Q: What does mBEEF give for Hf8Ir2AgAu intermetallic (I4/mmm)?
A: The atomic volume is 19 Å³ per atom.

Q: What does AM05 give for the magnesium hafnium oxide MgHfO3 (R-3)?
A: The lowest ω_opt(Γ) (< 0 if imaginary) is 128.3 cm⁻¹, the mean electronic dielectric constant ε_∞ is 3.906, the long-wavelength index of refraction (isotropic average) is 1.976 and the double refraction (n_e − n_o) is -0.148.

Q: What does PBEsol give for KGaSnSeS3 (P1)?
A: The lowest ω_opt(Γ) (< 0 if imaginary) is 57.03 cm⁻¹, the mean electronic dielectric constant ε_∞ is 5.205 and the long-wavelength index of refraction (isotropic average) is 2.281.

Task: estimate the PBEsol result for Cd6SeTe5 (R3).
Answer: bulk modulus 42 GPa

Q: What does r²SCAN+D3(BJ) give for TiPtS2Se2 (P3m1) (-1% axial strain in the [1-100] direction)?
A: The a-axis lattice constant is 3.532 Å, the c is 11.33 Å, the mass density is 6.269 g/cm^3, the mean NN distance is 2.442 Å, the shortest Se–X distance (X in the first shell) is 2.467 Å and the longest Se bond length in the first coordination shell is 2.579 Å.

Task: estimate the LDA result for Ag2Hg2P2Se7S (P1).
Answer: formation energy referenced to the Pc phases of AgHgPS4 and AgHgPSe4 3.098 meV per atom

Q: What does r²SCAN+SOC give for RuRhP (F-43m)?
A: The E_form is -0.6 eV/atom.

Task: estimate the HSE06 result for the hafnium sulfide HfS (P63/mmc) (remark: without LO-TO splitting).
Answer: highest Γ-point phonon frequency 323 cm⁻¹

Task: estimate the LDA result for Zn3Al intermetallic (C2/m) (+2% equibiaxial strain in (010)).
Answer: DOS within ~0.2 eV of E_F 0.293 states/eV per atom and average in-plane stress (tensile positive) 1.748 GPa

Q: What does r2SCAN give for Li2SiS3 (Cc)?
A: The atomic volume is 19 Å³ per atom.

Task: estimate the BEEF-vdW result for GaAl3N3As (P3m1) (remark: without LO-TO splitting).
Answer: highest Γ-point phonon frequency 698 cm⁻¹

Q: What does r²SCAN+D3(BJ)-ATM give for Cu2GeS2Se (Imm2) (+1% equibiaxial strain in (001))?
A: The DOS within ~0.2 eV of E_F is 0.042 states/eV per atom, the E(ε) − E(0) is 1.130 meV per atom and the average in-plane stress (tensile positive) is 0.940 GPa.